DFT results

| Formula | Symmetry | System | Method | Result |
|---|---|---|---|---|
| Cs2Rb2AgAuP2 | No. 5 | - | GGA-PBEsol | CBM effective mass 0.43 mₑ |
| thortveitite-type scandium pyrogermanate | No. 12 | substitutional Se impurity at the Ge site, site fraction 1/8 | r2SCAN+D3(BJ)-ATM | substitution energy E_sub 4.92 eV |